Calculated properties

TaNi7 (space group Fm-3m) was studied in revTPSS, where its net spin moment equals 0.24 μ_B/atom.

Within WC, Nb₄W₅Co (space group No. 123) is found to have a net spin moment of 0.15 μ_B/atom.

iron monosilicide (FeSi) (space group No. 14) (under uniaxial strain of +1.6% in the [100] direction) was studied in LDA, where its net spin moment equals 0.39 μ_B/atom. As measured, unstrained FeSi (phase not stated) has a saturation moment per atom of 0.1 μB (5 K, disordered alloy, per Fe atom, magnetisation measurements).

TiMnSe₄ (space group No. 12) was studied in LDA, where its net spin moment equals 0.46 μ_B/atom.

Within PBEsol, RuWO₅ (space group No. 15) is found to have a net spin moment of 0.05 μ_B/atom.

Within OFR2, Fe₆B₃N₂ (space group No. 166) (at 6 GPa) (remark: doubtful) is found to have a net spin moment of 0.40 μ_B/atom.

Within HSE03, UCu₂P₂O₁₀ (space group No. 12) is found to have a net spin moment of 0.00 μ_B/atom.

Within r2SCAN, MnAu9Cu2 (space group P4/mmm) is found to have a net spin moment of 0.38 μ_B/atom.